First-principles data

[transition-state theory on CCSD(T)//PBE0-D3(BJ)] gas-phase reaction Zr(NMe2)4 + HF → ZrF(NMe2)3 + HNMe2 (remark: not checked against measurements; the reactants first form a complex; the barrier from the reactants' complex may be much higher): log10 of the pseudo-first-order rate constant in s⁻¹ at 100 Pa of co-reactant and 300 °C = 6.5, log10 of the pseudo-first-order rate constant in s⁻¹ at 100 Pa of co-reactant and 400 °C = 5.9
[r2SCAN+rVV10] a free-standing (100) film of 6 cation layers cut from monoclinic (P21/c) ZrO2, with 1 × (O replaced by NH) on each face per 28 Å² cell (remark: not checked against measurements): surface stress σ_s parallel to the 5.23 Å side of the cell (+ tensile, − compressive) = -0.57 N/m, in-plane surface stress normal to the 5.23 Å lattice vector (positive = tensile) = -2.05 N/m, shear surface stress along the 5.23 Å cell edge (absolute value) = 0.48 N/m
[B2GP-PLYP-D3(BJ)//ωB97X-D3(BJ)] gaseous TaCl3(OH), name: trichloro(hydroxo)tantalum (remark: not checked against measurements): vertical IP = 7.33 eV, adiabatic ionization energy = 6.59 eV, VEA = 0.79 eV, AEA = 1.53 eV, E(neutral) − E(anion) at the anion's equilibrium geometry = 2.43 eV
[detailed balance with unit sticking on r2SCAN+rVV10//rev-vdW-DF2] Al[N(CH₃)₂]3 adsorbed on Al₃Ta(110) terminated by a layer of Al atoms (remark: the same calculation in rev-vdW-DF2 missed its lab check on binding energies): log10(k_des/s⁻¹) at 200 °C = -13.1, log10(k_des/s⁻¹) at 300 °C = -7.4, log10(k_des/s⁻¹) at 400 °C = -3.4
[PBE0-D3(BJ)/SMD//B3LYP-D4 with no outer waters] formation of [Ti(C₅H₇O₂)(OH)₃(H₂O)] from [Ti(OH)₄(H₂O)₂] and C₅H₈O₂ in aqueous solution with release of 2 H₂O, ligand, in any protonation state: acetylacetonate (remark: not checked against measurements, and ωB97M-V/SMD's mean absolute error on binding constants is 8.1 log units): logarithm of the equilibrium constant (log_10 K) at 25 °C = 10.5
[HSE06 on r2SCAN geometries] amorphous In-Ga-Zn-O (In:Ga:Zn = 1:1:2), O atom (bonded to 2 In and 1 Ga; 3.19 Å from the defect) at an O vacancy (charge +2; the missing O was bonded to 1 In, 1 Ga and 2 Zn; nearest metals Zn at 2.4 Å, In at 2.5 Å, Zn at 2.7 Å, Zn at 2.9 Å and Ga at 3.0 Å) (remark: such values missed their lab check; a learned potential made the glass; includes a lasting rearrangement of the glass): C_Q (e²qQ/h) of ¹⁷O = 4.73 MHz
[ωB97M-V//ωB97X-D3(BJ)] reaction Nb(OH)₄(g) + e⁻ → Nb(OH)₃(g) + OH⁻(g) (remark: not checked against measurements; a ground state's spin is unsure): 0 K thermochemical limit for the reaction = 2.69 eV
[harmonic transition-state theory on optB88-vdW//rev-vdW-DF2] the reaction MoCp(CO)2(NO)* + O* → Mo(cyclo[CCHCHCHCH])(CO)2(NO)* + OH* on Mo(110) (remark: the same calculation in rev-vdW-DF2 missed its lab check on barriers; a much lower path may exist; further bonds break past the saddle): log10(k_f/s⁻¹) at 200 °C, per site at unit coverages = -13.0, log10(k_f/s⁻¹) at 300 °C, per site at unit coverages = -8.4, log10(k_f/s⁻¹) at 400 °C, per site at unit coverages = -5.1
[HISS + transition-state theory with r2SCAN prefactors] oxygen vacancy, amorphous InGaZnO₄, 3 K/ps cooling, mean across sites (remark: a learned potential made the glass; not checked against measurements): log10 vacancy hopping rate [s⁻¹], lowest-E_a jump, charge +2, 100 °C = 2.7, log10 vacancy hopping rate [s⁻¹], lowest-E_a jump, charge +2, 250 °C = 5.6, log10 vacancy hopping rate [s⁻¹], lowest-E_a jump, charge +2, 400 °C = 7.3
[rev-vdW-DF2] the reaction OH* → H* + O* on Si-terminated tetragonal MoSi2(112) (remark: this method missed its lab check; the surface itself rearranges): activation energy (E_a) relative to the adsorbed reactant state = 1.49 eV
[LDA on r2SCAN geometries] boron arsenide in F4̄3m, CTB on (111), rotation twin, with 10×10²⁰ mobile holes per cubic centimetre (remark: not checked against measurements): fault energy per unit area = -1.8 mJ/m²
[optB88-vdW//rev-vdW-DF2] WOCl adsorbed on W(110) (remark: the same calculation in rev-vdW-DF2 missed its lab check): E_ad (negative = bound) = -6.56 eV, formation energy relative to W(s), HCl(g), H₂O(g) and H₂(g) = -2.79 eV
[r2SCAN+rVV10//rev-vdW-DF2] CH₂C(O)CHCO* dissociation to CHC(O)CHCO* + H* at the (101̄1) surface of ruthenium (remark: not checked against measurements): Δ_rE for separately adsorbed species = 0.10 eV
[RPBE//rev-vdW-DF2] H₂_ads → 2 H_ads on Ir(111) (CH₂CHCH₂ precoverage = 2.9 nm⁻²), slab area 1.03 × 10⁻¹⁴ cm² per cell (remark: the saddle is mainly another motion than the bond's breaking): activation energy (E_a) relative to the adsorbed reactant state = 0.24 eV, reverse reaction barrier with respect to separately adsorbed products = 0.85 eV, transition-state energy relative to the gas-phase reactant = 0.32 eV
[HSE06 on r2SCAN geometries] amorphous In-Ga-Zn-O (In:Ga:Zn = 1:3:2), In atom (neighbours O at 2.11, 2.12, 2.17, 2.20, 2.23 and 2.48 Å; nearest metal Ga at 3.01 Å; 5.54 Å from the defect) at an O vacancy (charge +1; the missing O was bonded to 2 Ga and 1 Zn; nearest metals Ga at 1.7 Å, Zn at 2.9 Å, Ga at 3.0 Å, Ga at 3.1 Å and Ga at 3.3 Å) (remark: a learned potential made the glass; this form is never the stable one in HSE06): spin-up minus spin-down s-electron count in the atomic PAW sphere = 0.002 electrons, p-orbital spin population in the atom's PAW sphere = 0.001 electrons, d-projected spin population within the atomic PAW sphere = 0.001 electrons
[r2SCAN + T-matrix and Boltzmann transport] β-Ga2O3 in C2/m, Ge on Ga's site, tetrahedral Ga site, charge +1, no free-carrier scattering, 1e20 defects/cm³, axes b < c < a (remark: this method missed its lab check on dopants that give free carriers; the defect's scattering is probably a little low): κ_L along a at 300 K = 14.0 W m-1 K-1, κ_L along b at 300 K = 22.5 W m-1 K-1, lattice thermal conductivity perpendicular to the ab plane at 300 K = 18.0 W m-1 K-1